DFT-r2SCAN run on cubic copper thiochromite (#227) finished: energy of the lowest-lying plasmon = 20.86 eV
HSE06+SOC run on tetragonal ordered GeTe0.8Se0.2 (#139) finished: thermoelectric power of the undoped crystal parallel to the c axis at 600 K = 57 μV/K, thermoelectric power of the undoped crystal parallel to the c axis at 900 K = 38 μV/K
DFT-r2SCAN run on rhombohedral AuNa2Zn3 (#166), 197Au Mössbauer parameters finished: quadrupole splitting ΔEQ of Au = -1.29 mm/s, Vzz(Au) = -12.2 ×10²¹ V/m², asymmetry parameter η of the Au EFG tensor = 0.00
r2SCAN+rVV10 shifted to the HSE06 gap run on monoclinic AgPuRbS3 (#11) finished: photon energy hν at the 10 per micron onset of direct absorption = 1.72 eV
r2SCAN with HSE06 band edges run on stibiocolumbite (NbO4Sb), O vacancy defect (v_O), lattice site 4a (0.08 0.7 0.44), growth environment most favourable for its incorporation (remark: further charges may be stable) finished: midgap formation energy = 0.43 eV
DFT-r2SCAN run on monoclinic AgAuSe2 (#14), 197Au Mössbauer parameters finished: quadrupole splitting ΔEQ of Au = 2.27 mm/s, Vzz(Au) = 20.7 ×10²¹ V/m², asymmetry parameter η of the Au EFG tensor = 0.46
DFT-r2SCAN run on rhombohedral Au6RhSr12 (#148), 197Au Mössbauer parameters finished: quadrupole splitting ΔEQ of Au = -1.32 mm/s, Vzz(Au) = -11.6 ×10²¹ V/m², asymmetry parameter η of the Au EFG tensor = 0.68
HSE06+SOC run on tetragonal Ag3SbSe4 (#121), hole-type charge carriers finished: thermopower at 900 K for a doping level of 1e+18 cm⁻³ = -101 μV/K, thermopower at 900 K for a doping level of 1e+19 cm⁻³ = 377 μV/K, thermopower at 900 K for a doping level of 1e+20 cm⁻³ = 305 μV/K, thermopower at 900 K for a doping level of 1e+21 cm⁻³ = 146 μV/K
r2SCAN with HSE06 band edges run on triclinic BiCuO8W2 (#2), Nb incorporated on the W sublattice (Nb_W), in the growth environment that most promotes this defect (remark: further charges may be stable) finished: formation energy at the VBM for charge state 0 = 0.22 eV, formation energy at the VBM for charge state -1 = 0.81 eV
HSE06+SOC run on triclinic C6H8O4Zn (#2), hole-type charge carriers (remark: The holes are so heavy that they may hop rather than move in bands, which the calculation assumes) finished: maximum PF/τ at 300 K = 4.8 ×10¹⁰ W/(m K² s), maximum PF/τ at 600 K = 6.0 ×10¹⁰ W/(m K² s), maximum PF/τ at 900 K = 6.7 ×10¹⁰ W/(m K² s)
r2SCAN with HSE06 band edges run on sillenite-type Bi12O20Ti, Pb incorporated on the Bi sublattice (Pb_Bi), in the growth environment that most promotes this defect finished: formation energy at the VBM for charge state +1 = -0.02 eV
r2SCAN+rVV10 run on monoclinic Br2K5O (#11) finished: V/N = 40.0 Å^3/atom
r2SCAN+SOC run on rhombohedral CaO2V (#166) finished: orbital magnetic moment of vanadium with spins along [−0.11 0.07 1] = -0.025 Bohr magnetons, orbital magnetic moment of vanadium with spins along [0.50 1 0] = -0.022 Bohr magnetons
r2SCAN with HSE06 band edges run on trigonal CdMg2O3 (#164), Cd interstitial (Cd_i), in the growth environment that most promotes this defect finished: formation energy at the VBM for charge state +2 = 2.21 eV
DFT-r2SCAN run on triclinic MgO7Se2 (#2), calculated at 300 K finished: median relaxation time τ of the heat carriers in the most thermally resistive direction = 5.4 ps
r2SCAN+SOC run on tetragonal MoRhV2 (#123) finished: magnetic anisotropy energy density = -0.38 MJ/m³, E_MCA = -0.044 meV per magnetic atom
r2SCAN with HSE06 band edges run on rhombohedral In6O12W (#148), W on the In site (W_In), in the growth environment that most promotes this defect (remark: further charges may be stable) finished: midgap formation energy = -2.94 eV
DFT-r2SCAN run on monoclinic CaOS2V (#12) finished: electronic density of states at the Fermi level N(EF) = 0.13 per eV per atom
DFT-r2SCAN run on BaAuAl6 (P4/mmm), 197Au Mössbauer spectrum finished: quadrupole splitting ΔEQ of Au = 0.64 mm/s, Vzz(Au) = 6.06 ×10²¹ V/m², asymmetry parameter η of the Au EFG tensor = 0.00
r2SCAN with HSE06's shift run on a-In20Te80 finished: computed optical band gap Eg from the Tauc plot = 0.870 eV, RI at 1550 nm = 3.931
r2SCAN+U run on orthorhombic Mo2O8P (#19) finished: C13 = 10.7 GPa
r2SCAN with HSE06 band edges run on rhombohedral Ca2O8Pt3 (#166), Cl incorporated on the O sublattice (Cl_O), Wyckoff position 6c at (0, 0, 0.1) (remark: further charges may be stable) finished: free-to-bound emission linewidth at 300 K (electron capture in charge state +1) = 0.50 eV
HSE06+SOC run on cubic CaH6IrNa (#216), hole-type charge carriers (remark: The holes are so heavy that they may hop rather than move in bands, which the calculation assumes) finished: thermopower at 600 K for a doping level of 1e+18 cm⁻³ = 878 μV/K, thermopower at 600 K for a doping level of 1e+19 cm⁻³ = 679 μV/K, thermopower at 600 K for a doping level of 1e+20 cm⁻³ = 481 μV/K, thermopower at 600 K for a doping level of 1e+21 cm⁻³ = 280 μV/K
DFT-r2SCAN run on tetragonal AlCu2GaIr2Ti2 (#115) finished: Vzz(Ir) = -0.26 ×10²¹ V/m², asymmetry parameter η of the Ir EFG tensor = 0.12, magnitude of CQ(Ir) = 5.16 MHz, Ir NQR frequency ν_NQR (highest line) = 2.58 MHz, asymmetry parameter η of the Cu EFG tensor = 0.17
r2SCAN with HSE06 band edges run on BiSnSbO6 (P-31c), W on Sb's site, in the growth that favours it most (remark: further charges may be stable) finished: formation energy at the VBM for charge state +1 = -1.23 eV, formation energy at the VBM for charge state -1 = 4.84 eV
r2SCAN+SOC run on orthorhombic AsInSr (#62) (remark: The undoped crystal's own electrons and holes change the coefficient by 10 μV/K or more up to 10²⁰ per cm³ at 300 K, up to 10²⁰ at 600 K and up to 10²⁰ at 900 K, and the second set's often at heavier doping and lower temperature too. Those values, of which some even have their sign reversed, hang on the overlap, and on giving electrons and holes the same relaxation time. r2SCAN can close a real gap. HSE06 gives these bands no gap) finished: Seebeck coefficient S of the undoped material at 600 K = -6 μV/K, Seebeck coefficient S of the undoped material at 900 K = -2 μV/K
r2SCAN+SOC run on BaNb2O3(PO4)2 (R-3c), electrons finished: thermopower at 600 K for a doping level of 1e+18 cm⁻³ = -810 μV/K, thermopower at 600 K for a doping level of 1e+19 cm⁻³ = -611 μV/K, thermopower at 600 K for a doping level of 1e+20 cm⁻³ = -413 μV/K, thermopower at 600 K for a doping level of 1e+21 cm⁻³ = -214 μV/K
r2SCAN with HSE06 band edges run on Sr2Zr3O8 (C2/m), Ni on Zr's site, site 4h at 0 0.26 0.5, in the growth that favours it most (remark: further charges may be stable) finished: formation energy at the VBM for charge state +3 = -0.78 eV, formation energy at the VBM for charge state +2 = -0.31 eV, formation energy at the VBM for charge state +1 = 0.71 eV, formation energy at the VBM for charge state 0 = 1.59 eV
HSE06+SOC run on half-Heusler RhSbTi (#216) finished: Seebeck coefficient S of the undoped material at 900 K = 308 μV/K
r2SCAN+rVV10 run on monoclinic Ba6NRh (#12) finished: electronic density of states at the Fermi level N(EF) = 0.54 per eV per atom
r2SCAN+U run on orthorhombic NiO6PbSe2 (#36) finished: rms displacement u_rms of Pb along [100] at T = 298 K = 0.127 Å, root-mean-square displacement of lead atoms along b at 298 K = 0.101 Å, r.m.s. amplitude of thermal vibration of Pb along the c-axis at T = 298 K = 0.105 Å, rms displacement u_rms of Ni along [100] at T = 298 K = 0.077 Å, root-mean-square displacement of nickel atoms along b at 298 K = 0.088 Å, r.m.s. amplitude of thermal vibration of Ni along the c-axis at T = 298 K = 0.091 Å
DFT-r2SCAN run on monoclinic strontium monoaluminate (#4) finished: index of refraction (polarization at polar angle 20° from z, azimuth 180° from x) = 1.658, index of refraction (polarization at polar angle 70° from z, azimuth 0° from x) = 1.669